Calculated properties

AlN(101̄0) slab with a single H adsorbed on every top-layer N and a single NH₂ on every top-layer Al, band of the Al-N stretch of NH2 bonded to Al (one mode per cell) at the reacting site after the step N-H* + SiMe3(NMe2) → N-SiMe3* + HNMe2, in-plane cell area of 0.9 nm² | rev-vdW-DF2 (remark: the product may have lower forms) | mean length of the stretching bonds: 1.843 Å
a-HfO₂/a-In₃GaZn₂O₈ stack, Hf atom (bonded to 6 O at 2.04 to 2.20 Å; 2.4 Å from the defect's centre; 1.3 Å into the amorphous HfO2 from the interface) at an O vacancy (charge 0; 0.7 Å into the amorphous In3GaZn2O8 from the interface) in a stack | PBEsol ΔSCF on HSE06 geometries (remark: atoms' shifts narrowly missed their lab check; one small model of the interface; the frozen core made Hf's shifts 21% too large in test molecules) | core-level Hf 4f binding-energy shift (relative to the mean line inside the amorphous HfO2 without the defect): -0.16 eV | initial-state part of the Hf 4f shift (relative to the mean line inside the amorphous HfO2 without the defect): -0.06 eV | final-state (screening) part of the Hf 4f shift (relative to the mean line inside the amorphous HfO2 without the defect): -0.10 eV
amorphous gallium zinc oxide with an atomic Ga:Zn ratio of 1:1, Zn atom (bonded to 4 O; 2.85 Å from the defect) at interstitial H (charge -1; as a hydroxyl; nearest metals Zn at 2.3 Å, Zn at 2.4 Å, Ga at 2.6 Å, Zn at 2.9 Å and Ga at 2.9 Å) | r2SCAN meta-GGA (remark: such values missed their lab check; a learned potential made the glass; metals trap two of the electrons; includes a lasting rearrangement of the glass) | quadrupole coupling C_Q of ⁶⁷Zn: 22.7 MHz | field-gradient asymmetry η: 0.42
reactant complex of the gas-phase abstraction Ru(C2H5)Cp(CO)2 + O → Ru(C2H4)Cp(CO)2 + OH, multiplicity = 3 | r2SCAN-D4//ωB97X-D3(BJ) (remark: not checked against measurements) | enthalpy at 298 K relative to the separated reactants: -56.9 kJ/mol
amorphous InGaZnO_x (In/Ga/Zn molar ratio 10/1/1), O atom (bonded to 1 In, 1 Ga and 1 Zn at 1.82 to 2.07 Å), sample 7, generated by quenching, no defect introduced | r2SCAN meta-GGA (remark: such values missed their lab check; a learned potential made the glass) | quadrupole coupling C_Q of ¹⁷O: 4.54 MHz | field-gradient asymmetry η: 0.70
zircon-type ZrSiO₄, F–vacancy complex (FO–VZr), charge -3, atom: F with 1 Si at 1.62 Å and 1 Zr at 2.42 Å, part of the defect | PBEsol ΔSCF on r2SCAN geometries (remark: such values missed their lab check, which had only other elements) | core-level F 1s binding-energy shift (relative to F on O's site at charge +1): -1.98 eV
initially bare Ta(110), after adsorbing 26.1 O per nm², removal of one surface atom as TaO2(g), 0.92 nm² cell | r2SCAN+rVV10 (remark: not checked against measurements; a rebuilt layer, which a real surface needn't reach; an upper bound) | removal energy (at the easiest site found, with any ligands taken from the surface): 6.67 eV
shorted capacitor of polar (Pca21) ZrO2 (001) on Ti-ended TiN(111) and under Mo(110), 8 cation planes thick, rock-salt TiN and bcc Mo strained to fit the film, abrupt single-domain model, polarization counted from cubic fluorite, polarized away from the top interface | LDA on r2SCAN+rVV10 geometries (remark: the same calculation in HSE06 missed its lab check; a band edge is near the Fermi level in r2SCAN+rVV10, so carriers may spill into the film; electrons in the film probably pin an interface's barrier) | electron barrier (interface that the polarization points away from): 1.09 eV | electron barrier (interface that the polarization points toward): 0.20 eV | hole barrier (interface that the polarization points away from): 2.74 eV | hole barrier (interface that the polarization points toward): 3.62 eV
low quartz (silicon(IV) oxide), C–vacancy complex (CSi–VO), total magnetic moment 0 μB for q = 0 and 1 μB for q = -1, metastable configuration at q = 0 | HISS (remark: it has rearranged away from the named sites; this method missed its lab check) | transition level above valence band (0/-1): 5.84 eV | transition level below conduction band (0/-1): 3.14 eV
amorphous InGaZnO_x (In/Ga/Zn molar ratio 1/4/1), Ga atom (bonded to 4 O; 3.47 Å from the defect) at interstitial H (charge +1; as a hydroxyl; nearest metals Ga at 2.4 Å, Zn at 2.5 Å, In at 2.6 Å, In at 2.8 Å and Zn at 3.4 Å) | HSE06 on r2SCAN geometries (remark: such values missed their lab check; a learned potential made the glass) | quadrupole coupling C_Q of ⁷¹Ga: 19.2 MHz
H interstitial near the HfSiO₄–Si(001) interface, 0.2 Å into the amorphous HfSiO4 from interface 1, the upper (001) face of Si against HfSiO4, bonded to 1 Si at charge +1, bonded to 1 Si at charge -1, Fermi level at the VBM of Si, against H2 molecules | HSE06 hybrid DFT (remark: one site in one model; its rebonding leaves an atom further out short of a bond; not checked against measurements) | formation energy (charge 0): 1.14 eV
amorphous InGaZnO₄, Ga atom (bonded to 4 O; 2.49 Å from the defect) at an O vacancy (charge +2; the missing O was bonded to 1 In, 1 Ga and 2 Zn; nearest metals Zn at 2.2 Å, Zn at 2.4 Å, Ga at 2.5 Å, In at 2.6 Å and Ga at 3.5 Å) | r2SCAN meta-GGA (remark: not checked against measurements; a learned potential made the glass; without the cell's charged background, about 0.2 eV higher per unit of positive charge; with the core hole its sign may differ) | initial-state Ga 1s binding-energy shift (relative to its element's mean in the defect-free film): 0.33 eV | initial-state Ga 1s binding-energy shift (relative to the same atom without the defect): 0.16 eV
amorphous gallium zinc oxide with an atomic Ga:Zn ratio of 2:1, Ga atom (bonded to 4 O at 1.79 to 1.88 Å) (the higher in coupling of 2 such), sample 4, generated by quenching, no defect introduced | r2SCAN meta-GGA (remark: such values missed their lab check; a learned potential made the glass) | quadrupole coupling C_Q of ⁷¹Ga: -15.1 MHz | field-gradient asymmetry η: 0.26
perovskite SrZrO3 with 1 Zn for Zr and 2 La for Sr in 8 formula units, lowest arrangement found, stress-free, space group P1, pseudocubic axes a ≤ b ≤ c | PBEsol on r2SCAN+rVV10 geometries (remark: this method missed its lab check) | optical permittivity along a: 4.72 | optical permittivity along b: 4.78 | optical permittivity along c: 4.76
a-HfO₂ (6.7 F/nm²), Mo atom (bonded to 6 C) of intact adsorbed Mo(CO)6, surface coverage 0.84 nm⁻² | PBEsol ΔSCF on r2SCAN+rVV10 geometries (remark: its lab check passed, but had no case like this; one small patch, and a learned potential made the glass; the surface is metastable, as it has a lower form; its calibration, in a metal, may not carry over; less sure for a transition metal in a compound) | core-level Mo 3d5/2 binding energy (from the vacuum level of the adsorbate-free surface, calibrated to one measured line): 234.69 eV
HfZrO4 (space group Pc), Al on Zr's site next to a vacancy of O, polar orthorhombic phase, Hf and Zr in alternate (001) planes, charge 0, spin 1/2, on the O site with 2 Hf and 2 Zr at a mean 2.19 Å, about C1 symmetry, nucleus: Hf with 6 O at 2.03 to 2.25 Å, 3.44 Å from the atom with the most spin | PBEsol on HSE06 geometries | net spin on the atom (in its Voronoi cell): 0.126 electrons
atomic Cu adsorbed on Al/Cu-terminated η2-CuAl(001) (axes b < c < a) | rev-vdW-DF2 | net Bader charge on the adsorbate: -0.80 e | work function change on adsorption (one adsorbate per 1.23 nm²): 0.17 eV | highest harmonic wavenumber of the adsorbate: 142 cm-1
C-type yttrium sesquioxide, missing Y atom (VY), at the Y site with 6 O neighbors (average distance 2.28 Å), spin moment 2 μB in the +1 charge state and 1 μB in the 0 charge state | HISS (remark: the carrier changes its orbital on the way; such barriers missed their lab check, and real ones can be far lower) | Marcus capture barrier (electron capture at charge +1): 2.16 eV
solid Gd(C9H15O2)3(phen) (C9H15O2 has SMILES CC(C)C(=O)C=C([O-])C(C)C), molecular crystal, SG P21/c, 4 f.u./primitive cell, hypothetical packing modeled on the Dy analog | rev-vdW-DF2 (remark: this method missed its lab check on differences between like compounds; this functional's sublimation energies depend on the pseudopotentials) | static sublimation energy (no vibrations): 199.1 kJ/mol | sublimation enthalpy at 298 K (estimated as the static energy minus 2RT): 194.2 kJ/mol | energy to separate the crystal into unrelaxed molecules: 223.0 kJ/mol | energy change of a free molecule on relaxing from its shape in the crystal: -23.8 kJ/mol
amorphous Al2O3 with 7.2 F per nm², F atom (bonded to C; F-C 1.35 Å) of intact adsorbed hexafluorobutadiene, coverage 0.90 per nm² | PBEsol ΔSCF on r2SCAN+rVV10 geometries (remark: not checked against measurements; one small patch, and a learned potential made the glass; the surface is metastable, as it has a lower form) | core-level F 1s binding-energy shift (relative to F bonded to C in gaseous C4F6, 1.35 Å from its heavy neighbour): 0.11 eV
Ga-P co-doped m-Hf₀.₅Zr₀.₅O₂ (P21/c), 3.12 cat% Ga and 3.12 cat% P, fully relaxed, single Hf₁₅Zr₁₅GaPO₆₄ SQS | GGA-PBEsol | mean static permittivity (at fixed strain): 19.3 | lowest principal static permittivity (at fixed strain): 16.3 | middle principal static permittivity (at fixed strain): 19.7 | highest principal static permittivity (at fixed strain): 21.8
a-GeSe₂, reaction Ge-Se + HBr → Ge-Br + H-Se of one molecule with one Ge-Se bond, single typical site: bond length 2.65 Å, Ge under attack with 3 Se neighbors, departing Se with 3 Ge neighbors and angles to the bond of 97° and 105° | rev-vdW-DF2 on r2SCAN+rVV10 geometries (remark: barely checked against measurements; a learned potential made the glass; probably about 0.2 eV too low, to judge by coupled cluster on molecules; the attacked bond doesn't fully break) | transition-state energy (relative to the free gas and the empty glass): 0.86 eV | activation barrier (from the molecule's lowest state beside the bond): 0.88 eV
TiN/Al₀.₆₇Sc₀.₃₃N/TiN stack in short circuit ((0001)-oriented wurtzite film, Ti-terminated (111) electrodes), 8 cation planes thick, ordered alloy with zigzag chains of the rarer cation, rock-salt TiN strained to fit the film, abrupt single-domain model, with W in place of the metal of the electrode's first plane at its top interface | PBEsol on r2SCAN+rVV10 geometries (remark: not checked against measurements; the electrode is strained by up to 5.6%; an electrode reconstructed; such voltages were far off in lab checks, mostly with the wrong sign) | built-in voltage (top electron barrier minus bottom, at zero displacement field): -0.10 V
amorphous In-Ga-Zn oxide (In:Ga:Zn = 5:1:6), Ga atom (bonded to 5 O; 3.68 Å from the defect) at an O vacancy holding one H (charge +1; as H on metal; the missing O was bonded to 2 In and 2 Zn; nearest metals Zn at 2.0 Å, In at 2.1 Å, In at 2.1 Å, Ga at 3.7 Å and Ga at 3.7 Å) | r2SCAN meta-GGA (remark: not checked against measurements; a learned potential made the glass; includes a lasting rearrangement of the glass; without the cell's charged background, about 0.2 eV higher per unit of positive charge; with the core hole its sign may differ) | initial-state Ga 1s binding-energy shift (relative to its element's mean in the defect-free film): -0.39 eV | initial-state Ga 1s binding-energy shift (relative to the same atom without the defect): -0.05 eV
stibnite diantimony trisulfide (space group Pnma), Au-for-Sb substitution (AuSb), Wyckoff position 4c, coordinated by 6 S at an average distance of 2.84 Å | DD-RSH-CAM | highest stable charge: 2 e | lowest stable charge: -2 e
the aqueous cleavage of the Ga-N bond of GaF2(H2O)-NHGa(OH)2(H2O) (a cluster model of GaN) by HF, 3 further explicit waters, etchant at 1 mol/L, a path on which the metal first binds the new group | ωB97M-V/SMD//B3LYP-D4 (remark: this method missed its lab check; includes the metal's uptake of water; the metal may hold too few waters; forms with a further bridge, which can be much lower, were left out) | Gibbs energy of the reactant complex relative to the separated reactants (25 °C): -14.1 kJ/mol | Gibbs energy of the first transition state relative to the separated reactants (Ga-F forms and H transfer, 25 °C): 4.6 kJ/mol | Gibbs energy of the intermediate relative to the separated reactants (with the bond whole and a new group other than water on the metal, 25 °C): -26.7 kJ/mol | Gibbs energy of the second transition state relative to the separated reactants (Ga-N breaks and H transfer, 25 °C): 30.5 kJ/mol | Gibbs energy of the product complex relative to the separated reactants (25 °C): -55.4 kJ/mol
clean NiAl(110), Cl atom (bonded to W, and to Ni of the surface) of intact adsorbed WCl6, surface coverage 1.08 nm⁻² | RPBE ΔSCF on r2SCAN+rVV10 geometries (remark: its lab check passed, but had no case like this; partly dissociated, with a bond stretched by over 18%; may be in another magnetic state; at best metastable, as a reacted form is lower) | core-level Cl 2p3/2 binding energy (from the Fermi level, calibrated to one measured line): 198.91 eV
the aqueous oxidation of the Si-H bond of SiF3-H by H2O2 with HF, 3 further explicit waters, etchant at 1 mol/L, its parts already together, multistep oxidation | B3LYP-D4/C-PCM (remark: this method missed its lab check) | Gibbs energy rise at 25 °C (between the two points that set ωB97M-V's barrier): 59.2 kJ/mol
SiCl₄* dissociating into SiCl₃* and Cl* on Ni/Si-terminated NiSi (111) precovered with 1.9 1-dimethylamino-2-propoxide per square nanometre, 1.54 nm² cell, dmap: 1-dimethylamino-2-propoxide | r2SCAN+rVV10//rev-vdW-DF2 (remark: the same calculation in rev-vdW-DF2 missed its lab check on clean surfaces' barriers; the layer has a lower arrangement that the search missed; DFT didn't follow the whole path; the clean surface's cell may differ in width) | energy of the transition state less that on the clean surface, both relative to the gas: -0.35 eV
an extra Br atom in amorphous Ti37Al27C36, mean over cells, no tunneling | r2SCAN + harmonic transition-state theory (remark: not checked against measurements; a most stable site has a host atom moved to another place, and a lower one may have been missed; mostly host atoms move at a saddle, so the prefactor is poor; a site's energy may be too low, if the glass itself settled; the chain of hops may not join up in DFT; the glass itself settled at a site, which makes this unsure; for H in metallic glasses such barriers are mostly above the measured ones; a learned potential made the glass; may be off by several orders of magnitude) | log10 of the diffusivity in m²/s (25 °C): -64.8 | log10 of the diffusivity in m²/s (100 °C): -53.2 | log10 of the diffusivity in m²/s (400 °C): -32.6
2 ML of pseudomorphic Pd on Cu(100) | r2SCAN+rVV10 (remark: the added element's arrangement is assumed) | work function: 5.31 eV
tantalum disilicide (space group P6₂22), In-for-Ta substitution (InTa) | PBEsol on r2SCAN geometries (remark: not checked against measurements) | solution energy (against bulk In and bulk Ta): 4.77 eV